Simulation summary

1. AlB2-type thorium disilicide: RPBE (remark: +1.83 eV on another face) DFT-RPBE ΔΔE_ads(H − Cl) 1.58 eV